DFT results

| formula | symmetry | system | functional | theoretical energy band gap [eV] |
|---|---|---|---|---|
| SrRhO₃ | Imma | - | PBEsol+DMFT | 0.0 |
| YPd2Al | P63/mmc | +1% biaxial strain in the (0001) plane | r2SCAN meta-GGA | 0.0 |
| Ba2Sc2O5 | P4/mmm | - | revPBE0 | 3.8 |
| Co₂Rh₃Pt₂ | C2/m | - | r2SCAN meta-GGA | 0.0 |